Calculated properties

| Compound | Space group | System | Theory | Remark | Result |
|---|---|---|---|---|---|
| Mn3Pt | P63/mmc | (10-10) surface, 8.9 Å film | DFT-LDA | doubtful | density of states at the Fermi level 0.858 states/eV per atom |
| Ta5Nb | P2/m | - | r2SCAN+D3(BJ)-ATM | - | density of states at the Fermi level 1.172 states/eV per atom |
| (1 1 1)-oriented bcc indium surface | - | 5.5 Å slab | r2SCAN+SOC | doubtful | density of states at the Fermi level 0.448 states/eV per atom |
| TaSe2 (tantalum diselenide) | P63/mmc | 2D form, 2L | r2SCAN+D3(BJ)-ATM+SOC | - | density of states at the Fermi level 0.756 states/eV per atom |
| SnCuO2 | P4mm | - | PBE+D3(BJ) | - | density of states at the Fermi level 0.410 states/eV per atom; mean Fermi velocity 3.383 10⁵ m/s |